ZrSSe (R3m) by PBE+D3(BJ) → mean carrier speed at the Fermi energy 1.797 10⁵ m/s
zinc thiogallate, (101)-cut slab, about 9 Å thick (on the ordered crystal's own axes), with Te for the outermost S by DFT (PBE) → calculated energy gap 1.5 eV
(100)-oriented CoNi2Si6 surface (I4/mmm), 3.8 Å film by DFT (PBE) → WF 4.4 eV
4H-tin disulfide, two-dimensional crystal, 4 layers by SevenNet-0+D3(BJ) (machine-learned potential) → cleavage energy E_cl 0.3 J m-2
tiemannite (mercury selenide), (110) slab, 6.5 Å film by HSE06 hybrid DFT → ionization potential (IP) 5.8 eV [measured: HgSe (F-43m): ionisation energy = 5.8 eV (photoelectric threshold)]
(010)-oriented MoPt2 surface (Immm), 5.9 Å film by DFT (PBEsol) → density of states N(E) averaged over approximately E_F ± 0.2 eV 1.358 states/eV per atom
(11-20)-oriented CdHgSSe surface (P3m1), 6.4 Å film by r2SCAN meta-GGA → nearest-neighbor distance averaged over all atoms 2.511 Å, film thickness measured between the outermost atomic centers 4.661 Å, smallest interatomic separation 2.447 Å
CSi5 (P3m1) by DFT (PBE) → lattice parameter a 3.611 Å, unit-cell parameter c 9.024 Å, density ρ 2.484 g cm⁻³, nearest-neighbor distance averaged over all atoms 2.139 Å, mean C–neighbor distance (4 nearest neighbors) 2.098 Å
Ag6InSn (P4/mmm) by DFT-LDA → calculated energy gap 0.0 eV
HfMoC (P3m1), Zr(Hf), 1 in 9 by SevenNet-0 (machine-learned potential) → substitutional energy 0.2 eV
(110)-oriented MoSi2-type TaNi2 surface, 11.2 Å film by DFT (PBEsol) → WF 4.8 eV
(110)-oriented MoFePtNi surface (P4mm), 5.7 Å film by PET-OMat-S (machine-learned potential) → E_surf 2.4 J m-2
(100)-oriented SnGeO4 surface (Cmmm), 16.3 Å film by RPBE (remark: doubtful: it includes the strain energy of another functional's geometry) → E_surf 0.8 J m-2
Zr6CN5 (P-3m1), V(Zr)^0 (site 3 of 3), 36-atom cell by DFT-LDA → density of states N(E) averaged over approximately E_F ± 0.4 eV 0.274 states/eV per atom
wurtzite InN (P63mc), (10-10) surface, 6.1 Å film by DFT (PBE) → calculated energy gap 0.8 eV [measured: bulk InN (wurtzite, P63mc): band gap = 0.69 eV (0 K)]
orthorhombic ZnSiN2 (Pna21), (100) surface, 10.5 Å film by HSE06@PBE → calculated energy gap 3.5 eV